DFT results

| Crystal | Case | Functional | Remark | Result |
|---|---|---|---|---|
| defect complex of an oxygen vacancy and an added nitrogen atom near the a-SiO2/a-InGaZnO4 heterointerface (model 2) | 6.6 Å into the amorphous InGaZnO4 from interface 1 | DFT-HSE06 | one site in one model | total spin magnetisation in charge state 0 1 μ_B; shortest interatomic distance from the N atom to a bonded neighbour, Ga, charge state 0 1.929 Å; intrinsic atomic orbital (IAO) partial charge of N in charge state 0 -0.63 e; largest atomic Hirshfeld spin population, on N, charge state 0 0.74 μ_B |
| V_S–V_S (adjacent, same plane) in free-standing 1T-SnS2 monolayer | - | DFT-HSE06 | the same atoms are lower as another defect; such sites, shapes and spins missed their lab check | N_↑ − N_↓ (q = +2) 0.0 μ_B; N_↑ − N_↓ (q = +1) 1 μ_B; N_↑ − N_↓ (q = 0) 0.0 μ_B; N_↑ − N_↓ (q = -1) 1 μ_B; N_↑ − N_↓ (q = -2) 0.0 μ_B |
| O-deficient site (V_O) with added H close to the a-Al2O3/a-InGaZnO4 interface | 2.5 Å into the amorphous InGaZnO4 from interface 2 | DFT-HSE06 | one site in one model; the passivant doesn't stay bonded at the defect; its depth differs with its charge | total spin magnetisation in charge state +3 0.00 μ_B; shortest interatomic distance from the H atom to a bonded neighbour, O, charge state +3 0.965 Å; intrinsic atomic orbital (IAO) partial charge of H in charge state +3 0.40 e |
| threefold-coordinated Si atom bonded to two O and one Si near the interface of SiO2 on Si0.75Ge0.25(110) strained to the in-plane lattice constant of Si | 1.4 Å into the amorphous SiO2 from interface 1 | DFT-HSE06 | one site in one model | total spin magnetisation in charge state -1 0.00 μ_B; shortest interatomic distance from the Si atom to a bonded neighbour, O, charge state -1 1.683 Å; intrinsic atomic orbital (IAO) partial charge of Si in charge state -1 0.69 e |
| Se vacancy with added F near the interface of amorphous HfO2 on monolayer WSe2 | 1.6 Å into the monolayer WSe2 from interface 1 | HSE06+D3(BJ) | one site in one model | total spin magnetisation in charge state 0 1 μ_B; shortest interatomic distance from the F atom to a bonded neighbour, W, charge state 0 2.151 Å; intrinsic atomic orbital (IAO) partial charge of F in charge state 0 -0.53 e; largest atomic Hirshfeld spin population, on W, charge state 0 0.76 μ_B |
| substitutional Al on the S site in freestanding 2H-WS2 monolayer | - | DFT-HSE06 | such sites, shapes and spins missed their lab check | N_↑ − N_↓ (q = +1) 0.0 μ_B; nearest-neighbor distance of the Al atom (to W) in the +1 charge state 3.19 Å; Bader charge of the Al atom in charge state +1 0.71 e; N_↑ − N_↓ (q = 0) 3 μ_B; nearest-neighbor distance of the Al atom (to W) in the 0 charge state 2.74 Å; Bader charge of the Al atom in charge state 0 0.93 e |
| N_S defect in a free-standing 1T-ZrS2 monolayer | - | DFT-HSE06 | such sites, shapes and spins missed their lab check | N_↑ − N_↓ (q = -1) 0.0 μ_B; nearest-neighbor distance of the N atom (to Zr) in the -1 charge state 2.04 Å; Bader charge of the N atom in charge state -1 -1.60 e |
| O-deficient site (V_O) with added N close to the a-HfO2/a-In2O3 interface | 5.4 Å into the amorphous HfO2 from interface 1 | DFT-HSE06 | one site in one model | total spin magnetisation in charge state +3 2 μ_B; shortest interatomic distance from the N atom to a bonded neighbour, O, charge state +3 1.212 Å; intrinsic atomic orbital (IAO) partial charge of N in charge state +3 -0.16 e; largest atomic Hirshfeld spin population, on N, charge state +3 0.88 μ_B |
| interstitial Mo inside the layer in free-standing monolayer 2H-WSe2 | - | DFT-HSE06 | the same atoms are lower as another defect; such sites, shapes and spins missed their lab check | N_↑ − N_↓ (q = +2) 0.0 μ_B; nearest-neighbor distance of the Mo atom (to W) in the +2 charge state 2.42 Å; Bader charge of the Mo atom in charge state +2 0.76 e; N_↑ − N_↓ (q = +1) 1 μ_B; nearest-neighbor distance of the Mo atom (to Se) in the +1 charge state 2.50 Å; Bader charge of the Mo atom in charge state +1 0.80 e |
| Si dangling bond (backed by two Ge and one O) with As in place of the Si near the interface of HfO2/SiO2 on Si0.75Ge0.25(001) strained to Si | 0.4 Å into the Si0.75Ge0.25 from interface 4, the lower (001) face of Si0.75Ge0.25 against SiO2 | DFT-HSE06 | one site in one model | total spin magnetisation in charge state 0 0.00 μ_B; shortest interatomic distance from the As atom to a bonded neighbour, O, charge state 0 1.788 Å; intrinsic atomic orbital (IAO) partial charge of As in charge state 0 0.43 e |
| H interstitial close to the Si(111)/SiO2 interface | 0.1 Å into the amorphous SiO2 from interface 2, bonded to 2 Si at charge +1, bonded to 1 Si at charge -1 | DFT-HSE06 | one site in one model | total spin magnetisation in charge state +1 0.00 μ_B; shortest interatomic distance from the H atom to a bonded neighbour, Si, charge state +1 1.61 Å; intrinsic atomic orbital (IAO) partial charge of H in charge state +1 -0.14 e |
| a Ga dangling bond (backed by three N) near the interface of SiO2 on GaN(1-100) | 0.7 Å into the GaN from interface 2 | DFT-HSE06 | one site in one model | total spin magnetisation in charge state +1 0.00 μ_B; shortest interatomic distance from the Ga atom to a bonded neighbour, N, charge state +1 1.868 Å; intrinsic atomic orbital (IAO) partial charge of Ga in charge state +1 0.97 e |
| O vacancy near the amorphous Al2O3/amorphous SiO2 interface | 2.1 Å into the amorphous Al2O3 from interface 2, at a site bonded to 3 Al | DFT-HSE06 | one site in one model | total spin magnetisation in charge state -2 0.00 μ_B; R_min(Al-Al) across the vacancy (charge -2) 2.57 Å |
| substitutional Pt on the Mo site in freestanding 2H-MoSe2 monolayer | - | DFT-HSE06 | may be a broken-symmetry spin state; such sites, shapes and spins missed their lab check | N_↑ − N_↓ (q = -1) 1 μ_B; N_↑ − N_↓ (q = -2) 0.0 μ_B |
| extra hydrogen atom in an interstitial position near the SiO2/SiC(1-100) boundary (4H polytype) | 5.6 Å into the amorphous SiO2 from interface 2, bonded to 1 O at charge +1, bonded to 1 Si at charge -1 | DFT-HSE06 | one site in one model | total spin magnetisation in charge state -1 0.00 μ_B; shortest interatomic distance from the H atom to a bonded neighbour, Si, charge state -1 1.491 Å; intrinsic atomic orbital (IAO) partial charge of H in charge state -1 -0.23 e |
| three-coordinated Si defect (2 × N, 1 × O neighbors) near the interface of Si(001) with Si2N2O | 3.4 Å into the amorphous Si2N2O from interface 2 | DFT-HSE06 | one site in one model | total spin magnetisation in charge state 0 1 μ_B; shortest interatomic distance from the Si atom to a bonded neighbour, O, charge state 0 1.671 Å; intrinsic atomic orbital (IAO) partial charge of Si in charge state 0 1.22 e; largest atomic Hirshfeld spin population, on Si, charge state 0 0.57 μ_B |
| one O atom on free-standing monolayer h-BN with a single B vacancy | where it lands | RPBE-D3(0) on r2SCAN+rVV10 geometries | - | M_tot (spin) 1 μ_B |
| an O vacancy with added H near the interface of amorphous HfO2 on amorphous In3GaZn2O8 | 0.5 Å into the amorphous In3GaZn2O8 from interface 1 | DFT-HSE06 | one site in one model; the passivant doesn't stay bonded at the defect | total spin magnetisation in charge state +3 0.00 μ_B; shortest interatomic distance from the H atom to a bonded neighbour, O, charge state +3 0.969 Å; intrinsic atomic orbital (IAO) partial charge of H in charge state +3 0.36 e |
| H interstitial near the amorphous HfO2/amorphous InGaZn4O7 interface | 1.6 Å into the amorphous InGaZn4O7 from interface 2, bonded to 1 O at charge +1, bonded to 1 Hf + 2 Zn at charge -1 | DFT-HSE06 | one site in one model | total spin magnetisation in charge state +1 0.00 μ_B; shortest interatomic distance from the H atom to a bonded neighbour, O, charge state +1 0.985 Å; intrinsic atomic orbital (IAO) partial charge of H in charge state +1 0.35 e |
| O vacancy near the amorphous HfO2/amorphous InGaZnO4 interface | 5.2 Å into the amorphous InGaZnO4 from interface 2, at a site bonded to 1 Ga + 2 In | DFT-HSE06 | one site in one model | total spin magnetisation in charge state 0 0.00 μ_B; min. Ga-In distance across vacancy (charge state 0) 2.70 Å |
| H interstitial close to the Si(001)/Si4O5N2 interface | 1.3 Å into the Si from interface 1, bonded to 1 Si at charge +1, bonded to 1 Si at charge -1 | DFT-HSE06 | one site in one model; its depth differs with its charge | total spin magnetisation in charge state +1 0.00 μ_B; shortest interatomic distance from the H atom to a bonded neighbour, Si, charge state +1 1.478 Å; intrinsic atomic orbital (IAO) partial charge of H in charge state +1 -0.12 e |
| freestanding monolayer h-BN with C substituted at the N site | - | DFT-HSE06 | such sites, shapes and spins missed their lab check | N_↑ − N_↓ (q = +1) 0.0 μ_B; nearest-neighbor distance of the C atom (to B) in the +1 charge state 1.53 Å; Bader charge of the C atom in charge state +1 -1.89 e; N_↑ − N_↓ (q = 0) 1 μ_B; nearest-neighbor distance of the C atom (to B) in the 0 charge state 1.51 Å; Bader charge of the C atom in charge state 0 -2.13 e |
| O interstitial near the amorphous Al2O3/amorphous InGaZn4O7 interface | 2.3 Å into the amorphous Al2O3 from interface 2, bonded to 3 Al at charge 0, bonded to 3 Al at charge -2 | DFT-HSE06 | one site in one model; the defect moves or rebonds away from this site | total spin magnetisation in charge state 0 0.00 μ_B; shortest interatomic distance from the O atom to a bonded neighbour, Al, charge state 0 1.757 Å; intrinsic atomic orbital (IAO) partial charge of O in charge state 0 -0.89 e |
| interstitial Cu solute atom in amorphous Si:H with c_H = 10 at.% | charge +1, mean over cells | DFT-r2SCAN | a learned potential made the glass | total spin moment at the initial state (IS) of the hop 0 μ_B; distance from Cu to its nearest atom at the start of migration 2.34 Å; strain energy of the amorphous host at the initial state of the hop -0.03 eV |